First-principles data

Q: What does r²SCAN with the RPA's correction give for ScPt₅Si (P4/mmm)?
A: The mean formation energy of a set of vacancies (RPA-corrected) is 1.95 eV.